Simulation summary

Within PET-OMat-S (machine-learned potential), YPtSn (space group P6̄2m, no. 189) is found to have a c44 of 60.38 GPa, a VRH Poisson's ratio of 0.289, a speed of sound (longitudinal, polycrystalline) of 4.156 km/s, a shear sound speed (polycrystalline) of 2.264 km/s and a Debye temperature from elastic wave velocities of 268.3 K.

TlAlPo₂ (space group I4/mcm, no. 140) was studied in GGA-PBEsol, where its c44 equals 19.67 GPa, its VRH Poisson's ratio equals 0.268, its speed of sound (longitudinal, polycrystalline) equals 2.386 km/s, its shear sound speed (polycrystalline) equals 1.344 km/s and its Debye temperature from elastic wave velocities equals 140.8 K.

Within MACE-MPA-0+D3(BJ) (machine-learned potential), GaAl₄As₂Sb₃ (space group R3m, no. 160) is found to have a c44 of 24.24 GPa, a VRH Poisson's ratio of 0.316 and a Vickers hardness predicted by an empirical model of 4.177 GPa.

Within MACE-MPA-0 (machine-learned potential), MgYPd₅P₂ (space group P4/mmm, no. 123) is found to have a c44 of 62.11 GPa, a VRH Poisson's ratio of 0.325, a speed of sound (longitudinal, polycrystalline) of 4.880 km/s, a shear sound speed (polycrystalline) of 2.485 km/s and a Debye temperature from elastic wave velocities of 328.3 K.

Within MACE-MPA-0 (machine-learned potential), CoCu₈ (space group I4/mmm, no. 139) is found to have a c44 of 86.21 GPa, a maximum zone-centre vibrational frequency of the computational cell of 208.7 cm^-1, a VRH Poisson's ratio of 0.332, a speed of sound (longitudinal, polycrystalline) of 4.793 km/s, a shear sound speed (polycrystalline) of 2.404 km/s and a Debye temperature from elastic wave velocities of 351.4 K.

TiNb₃CN₃ (space group R3m, no. 160) was studied in SevenNet-0 (machine-learned potential), where its c44 equals 115.6 GPa, its VRH Poisson's ratio equals 0.361, its speed of sound (longitudinal, polycrystalline) equals 7.420 km/s, its shear sound speed (polycrystalline) equals 3.463 km/s and its Debye temperature from elastic wave velocities equals 524.1 K.

V₅Cr₃ (space group P4/mmm, no. 123) was studied in SevenNet-l3i5 (machine-learned potential), where its c44 equals 41.04 GPa, its VRH Poisson's ratio equals 0.395, its speed of sound (longitudinal, polycrystalline) equals 6.673 km/s, its shear sound speed (polycrystalline) equals 2.783 km/s and its Debye temperature from elastic wave velocities equals 403.2 K.

Ta₃Mo₂Fe (space group P4/mmm, no. 123) was studied in EAM (force field), where its c44 equals 87.08 GPa, its VRH Poisson's ratio equals 0.332, its speed of sound (longitudinal, polycrystalline) equals 4.647 km/s, its shear sound speed (polycrystalline) equals 2.331 km/s and its Debye temperature from elastic wave velocities equals 309.9 K.

Within MACE-MPA-0 (machine-learned potential), Hf₃Mn₂Ir (space group P4/mmm, no. 123) is found to have a c44 of 75.07 GPa and a VRH Poisson's ratio of 0.282.

Within MACE-MPA-0 (machine-learned potential), In2Al2BAs5 (space group R3m) is found to have a c44 of 20.61 GPa, a VRH Poisson's ratio of 0.333, a Vickers hardness predicted by an empirical model of 3.686 GPa, a speed of sound (longitudinal, polycrystalline) of 4.588 km/s, a shear sound speed (polycrystalline) of 2.296 km/s and a Debye temperature from elastic wave velocities of 265.9 K.

Within HSE, GaAl₃As₃Bi (space group R3m, no. 160) is found to have a c44 of 35.05 GPa, a VRH Poisson's ratio of 0.251, a speed of sound (longitudinal, polycrystalline) of 4.918 km/s, a shear sound speed (polycrystalline) of 2.836 km/s and a Debye temperature from elastic wave velocities of 320.7 K.

Within PET-OMAD-S (machine-learned potential), SrCu2SiS4 (space group I-42m) is found to have a c44 of 24.91 GPa, a VRH Poisson's ratio of 0.346, a speed of sound (longitudinal, polycrystalline) of 4.747 km/s, a shear sound speed (polycrystalline) of 2.304 km/s and a Debye temperature from elastic wave velocities of 288.1 K.

Within PET-MAD-S 1.6 (machine-learned potential), Ti2Ir2SiGe (space group P-6m2) is found to have a c44 of 51.68 GPa, a maximum zone-centre vibrational frequency of the computational cell of 332.9 cm^-1, a VRH Poisson's ratio of 0.331, a speed of sound (longitudinal, polycrystalline) of 4.841 km/s, a shear sound speed (polycrystalline) of 2.432 km/s and a Debye temperature from elastic wave velocities of 330.8 K.

Within MACE-MPA-0 (machine-learned potential), NbV4Pt5 (space group P4/mmm) is found to have a c44 of 144.0 GPa, a VRH Poisson's ratio of 0.286, a speed of sound (longitudinal, polycrystalline) of 5.326 km/s, a shear sound speed (polycrystalline) of 2.915 km/s and a Debye temperature from elastic wave velocities of 395.0 K.

Within MACE-MPA-0 (machine-learned potential), V₅MoFe₄ (space group P4/mmm, no. 123) is found to have a c44 of 78.49 GPa, a VRH Poisson's ratio of 0.345, a speed of sound (longitudinal, polycrystalline) of 6.231 km/s, a shear sound speed (polycrystalline) of 3.033 km/s and a Debye temperature from elastic wave velocities of 436.3 K.

Within MACE-MPA-0 (machine-learned potential), YRhPO (space group P4/nmm, no. 129) is found to have a c44 of 19.77 GPa, a VRH Poisson's ratio of 0.344, a speed of sound (longitudinal, polycrystalline) of 5.129 km/s, a shear sound speed (polycrystalline) of 2.499 km/s and a Debye temperature from elastic wave velocities of 334.8 K.

NbRhAl₂ (space group P4/mmm, no. 123) was studied in PET-OMAD-S (machine-learned potential), where its c44 equals 114.5 GPa, its VRH Poisson's ratio equals 0.288, its speed of sound (longitudinal, polycrystalline) equals 6.202 km/s, its shear sound speed (polycrystalline) equals 3.382 km/s and its Debye temperature from elastic wave velocities equals 457.8 K.

Within r²SCAN, SrRu₂O₆ (space group P6₃/mcm, no. 193) is found to have a c44 of 29.71 GPa, a VRH Poisson's ratio of 0.348, a speed of sound (longitudinal, polycrystalline) of 5.397 km/s, a shear sound speed (polycrystalline) of 2.605 km/s and a Debye temperature from elastic wave velocities of 364.6 K.

Within MEAM (force field), CoAl₃ (space group P6₃/mmc, no. 194) is found to have a c44 of 35.22 GPa, a VRH Poisson's ratio of 0.328, a speed of sound (longitudinal, polycrystalline) of 6.282 km/s, a shear sound speed (polycrystalline) of 3.180 km/s and a Debye temperature from elastic wave velocities of 435.3 K.

Within EAM (force field), Fe₄Co₇Pt₃ (space group P4mm, no. 99) (remark: doubtful: it relaxed to a cell whose proportions differ from the given one's by over 8%) is found to have a c44 of 120.8 GPa and a VRH Poisson's ratio of 0.361.

MnRh₂Al₃ (space group P4/mmm, no. 123) was studied in PET-OMat-S (machine-learned potential), where its c44 equals 112.8 GPa, its VRH Poisson's ratio equals 0.259, its speed of sound (longitudinal, polycrystalline) equals 6.134 km/s, its shear sound speed (polycrystalline) equals 3.499 km/s and its Debye temperature from elastic wave velocities equals 488.5 K.

Zr₄TiZn (space group P4/mmm, no. 123) was studied in MACE-MPA-0 (machine-learned potential) (remark: doubtful: it relaxed to a cell whose proportions differ from the given one's by over 8%), where its c44 equals 59.43 GPa, its VRH Poisson's ratio equals 0.362, its speed of sound (longitudinal, polycrystalline) equals 4.595 km/s, its shear sound speed (polycrystalline) equals 2.139 km/s and its Debye temperature from elastic wave velocities equals 260.6 K.

Al2TeSe4 (space group I4/m) was studied in PBEsol+D3(BJ), where its c44 equals 24.47 GPa, its VRH Poisson's ratio equals 0.194, its speed of sound (longitudinal, polycrystalline) equals 3.869 km/s, its shear sound speed (polycrystalline) equals 2.384 km/s and its Debye temperature from elastic wave velocities equals 272.3 K.

Within MACE-MPA-0+D3(BJ) (machine-learned potential), CdHgGeSiP₄ (space group I4̄, no. 82) is found to have a c44 of 34.34 GPa, a maximum zone-centre vibrational frequency of the computational cell of 426.9 cm^-1, a mixing enthalpy with respect to I4̄ Cd₂GeSiP₄ and I4̄ Hg₂GeSiP₄ of 5.496 meV atom⁻¹, a VRH Poisson's ratio of 0.357, a speed of sound (longitudinal, polycrystalline) of 4.793 km/s and a shear sound speed (polycrystalline) of 2.261 km/s.